[PBE0-D3(BJ) on r2SCAN+rVV10 geometries] SiO2 (amorphous, Si:OH = 6:1, model formula Si36O75H6), reaction Si-OH + CH3OH → Si-OCH3 + H2O of one molecule with one Si-OH bond, at the bond with the lowest transition state found (remark: barely checked against measurements; the glass is a bond-switching model; probably about 0.2 eV too low, to judge by coupled cluster on molecules): Ea (from the molecule's lowest state next to the bond) = 0.93 eV